Task: estimate the DFT (LDA) result for layered hexagonal Al0.75Sc0.25N, held flat, with Si substituted on 6.25% of cation sites and 2.08% of cation sites left vacant for charge compensation (in-plane cell vectors of the wurtzite phase's (0001) plane scaled by -1% biaxial strain, one special quasi-random Al32Sc12Si3N48 cell) (remark: not checked against measurements).
Answer: energy relative to the wurtzite film 307.4 meV per formula unit